Computed values

vdW-DF-cx run on CsF3Ti (Pm-3m, no. 221), neutral Cs vacancy, 40-atom cell (remark: doubtful) finished: density of states within about 0.4 eV of the Fermi level = 0.585 states/eV per atom, spin polarisation near the Fermi level = 99.99 %
DFT-PBE run on CGeSiSn (Pm, no. 6), B substitutional on C (next to 3 Si and 1 Sn), 8.33% B finished: density of states within about 0.4 eV of the Fermi level = 0.085 states/eV per atom
r2SCAN+SOC run on HfN4NbTi2 (C2/m, no. 12), (010) surface plane, 4.6 Å film finished: work function = 3.33 eV
DFT-PBEsol run on orthorhombic calcium manganite, (100) surface plane, 10.6 Å film (remark: not the ground state) finished: electron affinity = 5.14 eV
HSE06@PBE run on Bi2Sb2SeTe5 (Pm), sheet, 1 layer (remark: doubtful) finished: electron affinity = 4.23 eV
PBE0 run on MoNbO8V (Cm, no. 8) finished: computed widest gap near the Fermi level = 2.923 eV, computed gap between filled and empty levels = 2.923 eV
DFT-PBE run on Cs4IBr3 (Im-3m) finished: mean electronic relative permittivity = 2.987, long-wavelength refractive index (mean over directions) = 1.728, birefringence (extraordinary less ordinary index) = 0.000
DFT-PBE run on BiRh, (10-10) surface slab, about 7 Å thick, with Zn for the outermost Bi finished: mean distance to the nearest neighbour = 2.613 Å, height between the outermost atoms = 4.460 Å, distance from a replaced site to the nearest atom of the rest of the film = 2.575 Å
DFT-PBEsol run on ordered Ga0.5Al1.5O3 (R3, no. 146), Ge substitutional on Al (site 2 of 3), 1 in 12 finished: substitution energy = 5.98 eV
DFT-PBEsol run on HfO2 (P42/nmc) finished: computed smallest direct gap = 4.760 eV; vs observed: HfO2 (phase not stated): smallest direct gap = 5.9 eV
DFT-PBEsol run on Al2LaO6Y (R32, no. 155) (remark: doubtful: the cell and its end members may not have kept one structure) finished: energy of mixing from LaAlO3 and YAlO3 in the R-3c structure = 17.21 meV/atom
SevenNet-0 (machine-learned potential) run on PtSeTe (P3m1, no. 156), neutral antisite Te on the Se sublattice, 27-atom cell, from the pure elements (remark: doubtful: it includes the strain energy of another functional's geometry) finished: formation energy = 0.20 eV
DFT-PBEsol run on gold (Au), neutral C in an interstitial position, 27-atom cell (remark: doubtful: the k-mesh, or the interpolation on it, may be too coarse) finished: density of states within about 0.4 eV of the Fermi level = 0.327 states/eV per atom
r2SCAN+rVV10 run on O3-type sodium chromium disulfide, neutral Cr vacancy, 28-atom cell finished: computed widest gap near the Fermi level = 1.344 eV, computed gap between filled and empty levels = 0.000 eV
DFT-PBE run on SrHfCO (R3m), (11-20) surface, 3.4 Å film finished: ionization energy = 2.85 eV
DFT (LDA) run on ordered Ga0.2Al0.8Sb (R3m, no. 160), (11-20) surface plane, 4.4 Å film finished: electron affinity = 3.71 eV
HSE06@PBE run on hexagonal GaInO3 (P63/mmc, no. 194) finished: computed band gap = 3.18 eV; vs observed: GaInO3 (β-Ga2O3 type, C2/m): band gap = 3.3 eV (approximate)
SevenNet-l3i5 (machine-learned potential) run on rutile-type silica, (001) surface plane, 4.0 Å film finished: surface energy = 2.77 J/m²; vs observed: SiO2 (phase not stated): mean surface energy = 0.287 J/m²
DFT-PBE run on ordered Zr0.5Ti0.5Si (Pmc21, no. 26), (010) surface plane, 15.5 Å film finished: work function = 3.75 eV
revPBE run on fluorite-type CoSi2 (Fm-3m), Bi substituting for Si, 1 in 16 finished: density of states within about 0.4 eV of the Fermi level = 0.349 states/eV per atom
PET-OMat-S+D3(BJ) (machine-learned potential) run on ordered InTe0.5Se0.25S0.25 (P3m1, no. 156), neutral antisite Te on the In sublattice (site 1 of 4), 32-atom cell, from the pure elements finished: formation energy = 1.91 eV
HSE06@PBE run on zinc germanium nitride (ZnGeN2) (P21/c, no. 14), (010) surface plane, 12.7 Å film finished: computed smallest direct gap = 2.917 eV; vs observed: bulk ZnGeN2 (orthorhombic, Pna21): band gap = 3.3 eV
SevenNet-l3i5 (machine-learned potential) run on CrNiTe2 (Imm2, no. 44) finished: bulk modulus = 74 GPa
r2SCAN+rVV10 run on CrI6Ti (R3, no. 146) finished: magnetic moment = 0.50 μB per atom